First-principles data

Formula, Symmetry, Method, Result
AuTaS2, P-6m2, r²SCAN, interband ε2 (0.5 eV) 0.00; interband ε2 (0.75 eV) 0.12; interband ε2 (1 eV) 3.3; interband ε2 (1.25 eV) 6.2; interband ε2 (1.5 eV) 8.3; interband ε2 (2 eV) 15
CaPuGe₂O₇, "C2, no. 5", r2SCAN+U, mean Bader charge (Ca) 1.65 e; mean Bader charge (Pu) 2.57 e; mean Bader charge (Ge) 2.50 e; mean Bader charge (O) -1.32 e
potassium perchromate, "I4̄2m, no. 121", r²SCAN, effective density of valence states at 300 K 5.3e+20 per cm³; distance to the next valence band of its spin 0.18 eV; distance to the valence top of the other spin 0.01 eV
Pd₂MnAl intermetallic, "P4/mmm, no. 123", r²SCAN, "electrons per atom (filled shells, Pd 4d) 9.4; band centre from the Fermi level (filled shells, Pd 4d) -3.93 eV; electrons per atom (filled shells, Mn 3d) 5.4; band centre from the Fermi level (filled shells, Mn 3d) -3.64 eV; electrons per atom (filled shells, Al 3p) 2.3; band centre from the Fermi level (filled shells, Al 3p) -4.26 eV"